Simulation summary

crystal, symmetry, case, theory, remark, result
pristine CoSi2(111) slab with Si-Co-Si trilayer termination after S adsorption at 0.9 per nm², -, 1.10 nm² cell, r2SCAN+rVV10, -, "⟨q_Bader⟩ before modification, surface Co sites taking up 1 added S -1.02 e; final-state mean Bader charge of surface cobalt bonded to 1 added S -0.74 e; mean interatomic distance, prior to modification, along the Co–Si back bonds that stay intact, for surface Co binding 1 added S 2.287 Å; mean bond distance from surface Co carrying 1 added S to its back-bonded Si neighbours, intact bonds, after modification 2.327 Å"
bare β-Si3N4(0001), -, "N atom (in C6H17N2Si; bonded to 2 C and Si, and to Si of the surface; N-C 1.49 to 1.50 Å, N-Si 2.14 Å, N-surface Si 1.80 Å) of reacted SiMe2(NMe2)2 (split into C6H17N2Si (on N and Si) and H (on N)), coverage 0.67 per nm²", HSE06 ΔSCF on r2SCAN+rVV10 geometries, "its lab check passed, but had no case like this; the surface is metastable, as it has a lower form; other products may be lower", binding energy Eb of the nitrogen 1s level with respect to the vacuum level of the surface without adsorbates (calibrated to one measured line) 405.15 eV; XPS chemical shift of N 1s from the substrate component 2.49 eV
otherwise H-covered 4H-SiC(000-1), -, "reaction SiF4(g) → SiF3* + F* (dissociative adsorption) at two neighbouring top atoms (bare C and bare C), 0.98 nm² cell", HSE06-D3(BJ)//r2SCAN+rVV10, r2SCAN+rVV10 missed its lab check on barriers; a barrierless path may exist; a lower path may exist; its electronic state is in doubt, "activation energy from the adsorbed state 0.76 eV; apparent barrier referenced to separated reactants 0.40 eV; energy barrier of the reverse step 2.50 eV; overall reaction barrier, maximum energy rise from any state to a subsequent state 0.76 eV"
bare (110) facet of GaSb, -, "etch step (*Sb)2(*SbH)GaBr → the surface without it + GaBr(g) (GaBr leaving; once the site has reacted with 1 HBr), 1.58 nm² cell", r2SCAN+rVV10, -, ΔE_ZPE for the reaction to the separated products -0.05 eV
HfB2, P6/mmm, "C trapped at a vacancy of Hf, C next to 3 B, host B displaced off the lattice sites, including the vacancy's formation, C taken from CH4 with release of H2, removed Hf referred to the pure element", RPBE on rescaled r2SCAN geometries, not checked against measurements, E_sol (no ZPE) 9.73 eV; E_sol incl. r2SCAN ZPE 9.19 eV
zb-Al0.75Sc0.25N supercell whose cation sublattice is 2.08% silicon and whose anion sublattice is 2.08% carbon, -, "stress-free, one quasi-random Al35Sc12SiCN47 cell", r2SCAN+rVV10, -, V per cation 22.62 Å3
aqueous Si-F bond hydrolysis in the halogen-etched Si model cluster Si(SiH3)3-F, -, "1 further explicit water, in pure water, an alternative to the lowest path found, associative path", r2SCAN-D4/SMD//B3LYP-D4, this method missed its lab check, ΔG‡ at 25 °C (maximum rise in G from the reactants or any prior minimum) 107.1 kJ mol⁻¹
gaseous GeCl4(PMe3), -, name: tetrachloro(trimethylphosphine)germanium, G0W0@ωB97X-D3(BJ)//ωB97X-D3(BJ), -, "ionisation energy of occupied level 13, counted from the highest, degenerate levels grouped 19.3 eV"
CH3 adsorbed on Al/Cu-terminated θ-CuAl2(101), -, -, optB88-vdW//rev-vdW-DF2, the same calculation in rev-vdW-DF2 missed its lab check on binding energies, harmonic free energy of adsorption at 10 Pa and 200 °C -1.01 eV; harmonic free energy of adsorption at 10 Pa and 300 °C -0.78 eV; harmonic free energy of adsorption at 10 Pa and 400 °C -0.56 eV
α-Al2O3, R-3c, "Au incorporated on the Al sublattice (AuAl), charge 0, spin 1, about C3 symmetry, nucleus: O with 4 Al at 1.83 to 2.00 Å, 4.21 Å from the atom with the most spin, mean of 3 alike", r2SCAN on HSE06 geometries, -, quadrupolar coupling constant χ of oxygen-17 2.05 MHz; net spin within the atom's Voronoi cell 0.011 electrons
reaction NiCl2* → NiCl* + Cl* on Si-terminated NiSi2(111) precovered with 8.7 Cl per nm², -, 1.15 nm² cell, RPBE//rev-vdW-DF2, the saddle has no imaginary mode on a rigid slab; the surface itself rearranges, ΔETS relative to the clean surface (gas-phase reference for both) 3.99 eV
N on O's site near the interface of SiO2 on Si3N4, -, "5.2 Å into the amorphous SiO2 from interface 2, at a site bonded to 2 Si", HSE, one site in one model; this method missed its lab check, "isotropic hyperfine coupling constant A_iso of the 14N nucleus with the most spin density, charge state 0 24.1 MHz"